Computed values

## monoclinic NbLuS4 (space group #15)
DFT-r2SCAN results
electron band mass: 0.40 m_0

## trigonal Mg7CaO8 (space group #156)
DFT-HSE06 results
theoretical minimum direct band gap: 4.938 eV

## trigonal Bi2Li5Cs (space group #156)
DFT-PBEsol results
remark: without LO-TO splitting
highest optical phonon frequency at Γ: 429 cm-1

## trigonal RhMgCsCl6 (space group #149)
GW (G0W0 from HSE06) results
theoretical energy gap: 5.04 eV